Computed values

[HSE06+D3] orthorhombic SiSSe (space group Ima2, orthorhombic), ε_biax = +2% in the (010) plane, all other strains zero: computed smallest valence-to-conduction band gap at the same k-point = 3.846 eV
[DFT (PBEsol)] monoclinic AgGaSe2O8 (space group C2/m, monoclinic), -3% biaxial strain parallel to (001): mean atomic volume = 13.0 Å³ per atom